DFT results

Formula	Symmetry	System	Theory	Remark	Result	observed
hexagonal BiF3 (bismuth trifluoride)	P6_3/mmc	external pressure of 10 GPa	DFT (r2SCAN)	doubtful: two programs disagree under PBEsol	refractive index at 193 nm 3.131	BiF3 (phase not stated) at ambient pressure: refractive index 1.64 (at 10000 nm)
CdPbSeTe	P4/nmm	at 3 GPa	DFT-PBEsol	-	refractive index at 193 nm 1.233; extinction coefficient at 193 nm 1.774	-
rhombohedral RhAuO2	R-3m	-	hybrid DFT (HSE06)	doubtful: two programs disagree under PBEsol	refractive index at 193 nm 1.749	-
monoclinic LuYH2O2S2	Pm	+2.4% (001) biaxial strain	hybrid DFT (HSE06)	doubtful	refractive index at 193 nm 2.576	-
orthorhombic ordered Sn0.5Si0.5C3	Amm2	ε_[010] = -1%, uniaxial	r2SCAN+rVV10	-	refractive index at 193 nm 1.058; extinction coefficient at 193 nm 0.944	-
tetragonal ZnAu5Sr	I-4m2	-	DFT-PBEsol	doubtful: two programs disagree under PBEsol	refractive index at 193 nm 1.081	-
tetragonal Pt4Sr2Si3	I-4m2	-3% (100) biaxial strain	r2SCAN-L	-	refractive index at 193 nm 1.482; extinction coefficient at 193 nm 1.521	-
antifluorite magnesium germanide	Fm-3m	ε_[001] = -1%, uniaxial	DFT-PBEsol	-	refractive index at 193 nm 0.433; extinction coefficient at 193 nm 2.114	unstrained Mg2Ge (Fm-3m): refractive index 3.9 (at 550 nm, approximate value)
hexagonal GaZnAg6	P-6m2	-	DFT-PBEsol	doubtful: two programs disagree under PBEsol	refractive index at 193 nm 1.018	-
thortveitite-type scandium pyrogermanate	-	external pressure of 12 GPa	DFT-PBEsol	doubtful: two programs disagree under PBEsol	refractive index at 193 nm 2.613	Sc2Ge2O7 (C2/m) at ambient pressure: refractive index 1.847
tetragonal Os2PO5	I4_1/amd	-	DFT (r2SCAN)	-	refractive index at 193 nm 2.479; extinction coefficient at 193 nm 0.295	-
trigonal HfLaSbO6	P312	-	DFT-PBEsol	-	refractive index at 193 nm 2.661; extinction coefficient at 193 nm 0.709; long-wavelength refractive index (mean over directions) 2.033; birefringence (extraordinary less ordinary index) -0.136	-
B2 InPd	-	+2.4% (110) biaxial strain	DFT (r2SCAN)	doubtful: two programs disagree under PBEsol	refractive index at 193 nm 1.491	-
tetragonal BiLaS	P4/nmm	-	mBEEF	-	refractive index at 193 nm 1.627; extinction coefficient at 193 nm 2.122	-
cubic RuIrO3	Pm-3m	-	DFT (r2SCAN)	-	refractive index at 193 nm 1.847	-
tetragonal PtFr2F5	P4/mmm	-	mTASK	-	refractive index at 193 nm 1.696; extinction coefficient at 193 nm 0.080	-
tetragonal CuMgSTe	P4/mmm	external pressure of 4.5 GPa	DFT (r2SCAN)	-	refractive index at 193 nm 2.162; extinction coefficient at 193 nm 1.800	-
rhombohedral AuCa2O2I	R-3m	+1.5% (10-10) biaxial strain	DFT (r2SCAN)	doubtful: the k-mesh, or the interpolation on it, may be too coarse	refractive index at 193 nm 2.249; extinction coefficient at 193 nm 1.275	-
PdPt3Ge8	Pm-3m	-	DFT (r2SCAN)	-	refractive index at 193 nm 1.689; extinction coefficient at 193 nm 2.759	-
Ga4AlP5	I-4m2	at 1.5 GPa	DFT (r2SCAN)	doubtful	refractive index at 193 nm 1.674	-
trigonal GaPbInF6	P312	-	DFT (r2SCAN)	doubtful: two programs disagree under PBEsol	refractive index at 193 nm 1.380	-